DFT results

1. Fm-3m BaO(100) on Fm-3m GeTe(100): r2SCAN+rVV10 W_sep 0.770 J m-2, shortest nearest-neighbor distance across the interface 1.79 angstrom, interfacial dipole energy -2.51 eV
2. NiSi(001) grown on trigonal GeO2(10-10): r2SCAN+rVV10 shortest nearest-neighbor distance across the interface 1.63 angstrom
3. Ti2Se(010) grown on Ag3Sn(100): r2SCAN+rVV10 W_sep 1.97 J m-2, shortest nearest-neighbor distance across the interface 2.63 angstrom, contact potential V_c -0.814 eV
4. Y3Al5O12(110) on top of BaPbO3(001): r2SCAN+rVV10 with HSE06 band edges hole barrier from Y3Al5O12 into BaPbO3 -0.599 eV, electron barrier from BaPbO3 into Y3Al5O12 5.13 eV